{"formula": "AgSnGaF₆", "sg": "P3", "case": "under biaxial strain of +1.5% in the (0001) plane", "xc": "HSE06 hybrid DFT", "calculated electronic band gap [eV]": 5.05}
{"formula": "MnGe₃Te₄", "sg": "R-3m", "xc": "N12", "V/N [Å³ per atom]": 24.5}
{"formula": "W₂ReSSe₅", "sg": "Cm", "case": "under biaxial strain of -1.5% in the (001) plane", "xc": "r2SCAN+D3(BJ)", "lattice parameter a [Å]": 5.593, "b-axis length [Å]": 9.621, "length of lattice vector c [Å]": 6.786, "calculated density [g/cm^3]": 9.246, "average distance from each atom to its closest neighbor [Å]": 2.456, "minimum distance from Re to its nearest neighbors [Å]": 2.362}
{"formula": "Al₂Ru", "sg": "P4/mmm", "xc": "r2SCAN meta-GGA", "V/N [Å³ per atom]": 16.7}
{"formula": "CH4N2O", "sg": "P21212", "case": "at 2 GPa", "xc": "DFT-LDA", "electron band mass [m₀]": 1.74}
{"formula": "TaGe2", "sg": "Pnma", "xc": "r2SCAN meta-GGA", "E_f [eV/atom]": -0.15}
{"formula": "Y₃Pd₂In₃", "sg": "P-62m", "case": "under biaxial strain of -1.6% in the (0001) plane", "xc": "HSE06 hybrid DFT", "D(E) averaged from about 0.2 eV below to about 0.2 eV above EF [states/eV per atom]": 0.491, "mean in-plane stress σ∥ (positive = tensile) [GPa]": -2.248}
{"formula": "In₃Ga₄AlP₈", "sg": "Pm", "case": "under +6.75% shear between [100] and [010]", "xc": "DFT (PBEsol)", "directionally averaged hole effective mass (harmonic mean) [m₀]": 0.195, "energy relative to the unstrained structure [meV/atom]": 9.020, "shear component of the stress tensor [GPa]": 1.941}
{"formula": "ordered FeS₀.₂₅Te₀.₇₅", "sg": "P4mm", "xc": "r2SCAN+rVV10", "lattice parameter a [Å]": 3.642, "length of lattice vector c [Å]": 12.88, "calculated density [g/cm^3]": 6.205, "average distance from each atom to its closest neighbor [Å]": 2.494}
{"formula": "V₂CrRh₉", "sg": "P4/mmm", "xc": "MACE-MPA-0 (machine-learned potential)", "remark": "without LO-TO splitting", "highest-frequency Γ mode without LO–TO splitting [cm-1]": 217}
{"formula": "Ta₂AuAg", "sg": "Pmma", "xc": "DFT (PBEsol)", "calculated electronic band gap [eV]": 0.00}
{"formula": "S", "sg": "P2₁/c", "xc": "rev-vdW-DF2", "electron band mass [m₀]": 0.79}
{"formula": "Ba₂Cu₂Cd₂Te₅", "sg": "C2/m", "xc": "SevenNet-0 (machine-learned potential)", "polycrystalline shear modulus in the Voigt-Reuss-Hill approximation [GPa]": 10.58, "Young's modulus E in the Hill approximation [GPa]": 28.47, "Poisson's ratio from the Hill-averaged bulk and shear moduli": 0.346, "speed of sound (longitudinal, polycrystalline) [km s⁻¹]": 2.771, "transverse sound velocity vt of the polycrystalline aggregate [km s⁻¹]": 1.346, "Debye characteristic temperature from elastic data [K]": 140.8}
{"formula": "BaCuTe₂", "sg": "P4/nmm", "xc": "DFT (PBEsol)", "E_f [eV/atom]": -0.92}
{"formula": "ZnO", "sg": "P3m1", "case": "under biaxial strain of +1.2% in the (0001) plane", "xc": "DFT (PBEsol)", "directionally averaged hole effective mass (harmonic mean) [m₀]": 0.397, "median photon energy of the optical transitions [eV]": 5.815, "energy relative to the unstrained structure [meV/atom]": 2.273, "mean in-plane stress σ∥ (positive = tensile) [GPa]": 2.714, "experiment": "unstrained ZnO (wurtzite, P63mc): hole mass = 0.59 m_e (single value)"}
{"formula": "W3Ir", "sg": "Pm-3n", "xc": "DFT (PBEsol)", "remark": "without LO-TO splitting", "highest-frequency Γ mode without LO–TO splitting [cm-1]": 265}